First-principles data

formula & space group & system & theory & result \\
\hline
F₂₀In₃KNO₂Sc₃ & P1̄ & - & r²SCAN & volume 15.4 Å³ per atom \\
C15 Co₂Sc & - & without spin polarization & r²SCAN & bulk modulus 177 GPa \\